According to HSE06 ΔSCF, an O atom (bonded to 2 Si at 1.59 to 1.78 Å with an angle of 120°; 2.3 Å from the defect's centre; 5.8 Å into the amorphous SiO2 from the other interface) at interstitial H (charge -1; 6.0 Å into the amorphous SiO2 from the interface) in a stack of SiO2/Si(111) (remark: atoms' shifts narrowly missed their lab check; one small model of the interface) has an O 1s CLS vs. mean BE inside defect-free a-SiO2 of -2.55 eV.
At the PBEsol ΔSCF on HSE06 geometries level, an O atom (bonded to 1 Ga at 2.05 Å, 2 Zn at 2.05 to 2.13 Å and 1 In at 2.09 Å; 2.9 Å from the defect's centre; 6.2 Å into the amorphous InGaZnO4 from the interface) at an O vacancy with added F (charge +1; 3.5 Å into the amorphous InGaZnO4 from the interface) in a stack of a-SiO2/a-InGaZnO4 stack (model 2) (remark: atoms' shifts narrowly missed their lab check; one small model of the interface) shows an O 1s binding energy shift with respect to the same atom without the defect of 0.49 eV, an O 1s initial-state shift referenced to the same atom without the defect of 0.47 eV and an O 1s ΔBE, final-state part (with defect minus without, same atom) of 0.02 eV.